DFT results

1. MgZn₃Se₄ (P4̄3m), substitutional Ag on the Zn site (Ag_Zn), atomically ordered alloy: DD-RSH-CAM (remark: less sure for a partly filled d or f shell; this method missed its lab check) ε(+/0) − E_v 0.45 eV, E_c − ε(+/0) 2.93 eV, ε(0/−) − E_v 0.78 eV, E_c − ε(0/−) 2.59 eV
2. monoclinic HfO2 (P21/c), Re on Hf's site: r2SCAN with HSE06 band edges (remark: spin-orbit coupling matters here, and is left out; less sure for a partly filled d or f shell; the host's gap may be too narrow) ε(−/4−) − E_v 4.83 eV, E_c − ε(−/4−) 0.85 eV
3. c-silicon, Ni on a lattice site (Ni_Si): DD-RSH-CAM (remark: less sure for a partly filled d or f shell; a charge may not be stable; this method missed its lab check) ε(+/0) − E_v 0.37 eV, E_c − ε(+/0) 0.72 eV; vs experiment: Si (Fd-3m): defect level above the valence band = 0.16 eV (for Ni, substitutional, donor (+/0), activation enthalpy, DLTS), defect level above the valence band = 0.16 eV (single crystal, for Ni, donor (0/+), activation enthalpy, p-type, DLTS Arrhenius plot)
4. cubic scandium oxide, N–N complex (N_O–N_O), global-minimum configuration found for each charge state: r2SCAN (remark: not checked against measurements) ε(3+/2+) − E_v 0.96 eV, dε(+3/+2)/dP, referenced to the VBM -32 meV/GPa, rate of change with pressure of E_C − E_T for the (+3/+2) level 40 meV/GPa
5. HZO (Pc), C–Ga complex (C_O–Ga_Hf), ordered alloy, ground-state structure in each charge state: HSE06 (remark: not checked against measurements) ε(+/3−) − E_v 3.58 eV, dε(+1/-3)/dP, referenced to the VBM 10 meV/GPa, rate of change with pressure of E_C − E_T for the (+1/-3) level 1 meV/GPa
6. galena (lead sulfide), interstitial Na (Naᵢ): HSE06 + a hydrogenic model with r2SCAN's band mass (remark: a lower state may be missing; spin-orbit coupling matters here, and is left out; this method missed its lab check) ε(+/0) − E_v 0.80 eV, E_c − ε(+/0) 0.00 eV
7. zircon (ZrSiO₄), substitutional B on the O site (B_O): DD-RSH-CAM (remark: an unsure finite-size correction) ε(5+/3+) − E_v 4.00 eV, E_c − ε(5+/3+) 4.00 eV
8. α-Al2O3 (R-3c), La on Al's site next to a vacancy of O, in its lowest form at each charge: DD-r2SCAN (remark: not checked against measurements) ε(2+/+) − E_v 5.29 eV, dε(+2/+1)/dP, referenced to the VBM -9 meV/GPa, rate of change with pressure of E_C − E_T for the (+2/+1) level 59 meV/GPa
9. 4H-silicon carbide, S–vacancy complex (S_C–V_Si), hexagonal Si site plus cubic (k) C site, M(q = +1) = 1 μ_B, M(q = 0) = 2 μ_B: r2SCAN (remark: the spin is unsure; may be a broken-symmetry spin state; this method missed its lab check) ε(+/0) − E_v 0.93 eV, E_c − ε(+/0) 1.68 eV
10. cubic La2O3 (Ia-3), interstitial F: r2SCAN with HSE06 band edges (remark: r2SCAN misplaces the host's 4f levels; a lower state may be missing; the guest may have taken a host atom's site; the host's gap may be too narrow; the carriers probably lie mostly on the host's atoms) ε(+/−) − E_v 1.03 eV, E_c − ε(+/−) 3.90 eV
11. B1 magnesium oxide, substitutional Ga on the Mg site (Ga_Mg), spin magnetic moments of 0 and 1 μB in charge states +1 and 0, respectively: HISS (remark: one charge is never the lowest (negative U); this method missed its lab check) ε(+/0) − E_v 6.82 eV, E_c − ε(+/0) 0.99 eV
12. hafnon (hafnium silicate), interstitial Pt (Ptᵢ): r2SCAN with HSE06 band edges (remark: a lower state may be missing; spin-orbit coupling matters here, and is left out; less sure for a partly filled d or f shell; an unsure finite-size correction; a charge may not be stable; the host's gap may be too narrow) ε(4+/3+) − E_v 1.35 eV, E_c − ε(4+/3+) 5.89 eV, ε(3+/2+) − E_v 1.57 eV, E_c − ε(3+/2+) 5.68 eV
13. free-standing 2H-MoSe₂ monolayer with Mg at the Mo site: HSE06 (remark: such values missed their lab check) ε(0/−) − E_v 0.84 eV, E_c − ε(0/−) 1.14 eV, ε(0/-1) − E_vac -4.88 eV, ε(−/2−) − E_v 1.98 eV, E_c − ε(−/2−) -0.01 eV, ε(-1/-2) − E_vac -3.74 eV
14. α-quartz SiO2 (P3221), C on O's site next to F on O's site, net spin 1 μB at charge 0 and 0 μB at charge -1: r2SCAN (remark: this method missed its lab check) ε(0/−) − E_v 3.63 eV, E_c − ε(0/−) 2.97 eV
15. GaAl₃P₄ (P4̄3m), substitutional Hf on the Al site (Hf_Al), atomically ordered alloy: DD-RSH-CAM (remark: spin-orbit coupling matters here, and is left out; less sure for a partly filled d or f shell; this method missed its lab check) ε(+/0) − E_v 1.95 eV, E_c − ε(+/0) 0.51 eV
16. rhombohedral LaAlO3 (R-3c), Ni on Al's site, in its lowest form at each charge: HSE06 (remark: not checked against measurements) ε(+/0) − E_v 1.27 eV
17. α-quartz germanium dioxide (P3₁21), substitutional Cd on the Ge site (Cd_Ge): r2SCAN with HSE06 band edges + a polaron self-interaction correction (remark: the host's gap may be too narrow; the carriers probably lie mostly on the host's atoms) ε(−/2−) − E_v 3.50 eV, E_c − ε(−/2−) 1.99 eV
18. GaAl₇N₈ (Cm), interstitial Ar (Arᵢ), atomically ordered alloy: DD-RSH-CAM (remark: the carriers may be the host's own; a lower state may be missing; the guest may have taken a host atom's site; this method missed its lab check) ε(4+/3+) − E_v 0.62 eV, E_c − ε(4+/3+) 5.37 eV
19. rhombohedral Bi2Te3 (R-3m), interstitial P: r2SCAN+rVV10 with HSE06 band edges (remark: a lower state may be missing; spin-orbit coupling matters here, and is left out; this method missed its lab check) ε(3+/−) − E_v 0.48 eV, E_c − ε(3+/−) 0.36 eV
20. stibnite Sb2S3 (Pnma), Zn on Sb's site, on the 4c site with 6 S neighbours at a mean 2.84 Å: r2SCAN+rVV10 with HSE06 band edges (remark: this method missed its lab check) ε(+/−) − E_v 0.58 eV, E_c − ε(+/−) 1.25 eV